Te$_{2}$Se in R3m, No. 160 by r2SCAN+D3(BJ) -> a 4.063 Å, lattice parameter c 19.40 Å, density 6.001 g/cm³, average nearest-neighbor distance 2.895 Å, shortest Te nearest-neighbor distance 2.841 Å
Fe$_{7}$Co$_{2}$ in P$\bar{3}$1m, No. 162 by DFT-r2SCAN -> a 4.176 Å, lattice parameter c 5.909 Å, density 9.468 g/cm³, average nearest-neighbor distance 2.390 Å
AgHS in Aem2, No. 39 by r2SCAN+D3(BJ) -> a 4.815 Å, lattice parameter c 6.075 Å, density 4.309 g/cm³, average nearest-neighbor distance 1.695 Å
SnLa$_{2}$CaC in P4/mmm, No. 123 by DFT-r2SCAN -> a 5.208 Å, lattice parameter c 5.053 Å, density 5.435 g/cm³, average nearest-neighbor distance 2.778 Å, average distance d$_{avg}$ from C to the 6 nearest atoms 2.578 Å
ZnHg$_{2}$SeTe$_{2}$ in Cm, No. 8 by DFT-r2SCAN -> a 14.66 Å, lattice constant b 4.444 Å, lattice parameter c 6.295 Å, density 7.158 g/cm³, average nearest-neighbor distance 2.600 Å, ∠(a, c) of the conventional cell 115.1 deg
FeMn in Cmmm, No. 65 by DFT-PBEsol (remark: doubtful) -> a 3.469 Å, lattice constant b 10.38 Å, lattice parameter c 3.475 Å, density 8.826 g/cm³, average nearest-neighbor distance 2.435 Å
Ge$_{2}$TeSe$_{4}$S$_{2}$ in C2, No. 5 by r2SCAN+rVV10 -> a 6.305 Å, lattice constant b 11.01 Å, lattice parameter c 6.221 Å, density 5.023 g/cm³, average nearest-neighbor distance 2.511 Å, ∠(a, c) of the conventional cell 92.11 deg
BaMg2SeS2 in Immm by DFT-r2SCAN -> a 4.135 Å, lattice constant b 5.275 Å, lattice parameter c 13.30 Å, density 3.765 g/cm³, average nearest-neighbor distance 2.657 Å, distance from sulfur to the closest atom in its first coordination shell 2.496 Å